formula & symmetry & system & functional & remark & result \\
\hline
hexagonal Al2C & P63/mmc & lead on the aluminum site (PbAl), 1 in 36 & DFT (PBEsol) & - & substitution energy 2.9 eV \\
tetragonal InMg2PtSr & I4mm & (100) face, 10.9 Å film & r2SCAN meta-GGA & - & mean distance to the nearest neighbour 2.777 Å; distance between the film's outermost nuclei 9.243 Å; shortest distance between two atoms 2.592 Å \\
trigonal CrPTa & P31m & neutral vacant chromium site (VCr), 27-atom cell & r2SCAN+rVV10 & doubtful & density of states within about 0.4 eV of the Fermi level 0.540 states/eV per atom; spin polarisation near the Fermi level 5.85 %; net spin moment of the cell 1.177 μB; largest spin moment on one atom 0.803 μB \\
SSb6Te8 & - & neutral vacant tellurium site (VTe) (site 2 of 3) in a sheet, 30-atom cell, from the pure elements & HSE06 hybrid DFT & doubtful: it includes the strain energy of another functional's geometry & formation energy 1.0 eV \\
trigonal AsO6PbV & P312 & neutral vanadium self-interstitial, 27-atom cell, from the pure elements & r2SCAN+rVV10 & doubtful: the run may have ended in a false, metastable or unconverged electronic or spin state & formation energy -3.0 eV \\
wurtzite BP & P63mc & (10-10) face, 11.0 Å film & DFT-LDA & - & electron affinity 4.7 eV \\
KLi6BiO6 & R-3m & - & DFT (PBEsol) & - & calculated widest gap near the Fermi level 2.648 eV; calculated gap between filled and empty levels 1.709 eV \\
AgCu3Au4Sn4 & C2/m & (010) surface, 13.1 Å film & r2SCAN meta-GGA & - & surface energy 0.8 J/m2 \\